Within DD-PBE0 on HSE06 geometries, an In_Hf center in ferroelectric orthorhombic hafnia (charge -2, spin 1/2, about C1 symmetry, nucleus: Hf with 7 O at 2.03 to 2.29 Å, 3.67 Å from the atom with the most spin) (remark: this charge is never the stable one; the electron may be partly the host's own; the isotropic part lacks core polarization) is found to have an isotropic hyperfine coupling constant of ¹⁷⁷Hf of 7.34 MHz and a dipolar ¹⁷⁷Hf hyperfine coupling constant T (A∥ = a_iso + 2T) of -0.34 MHz.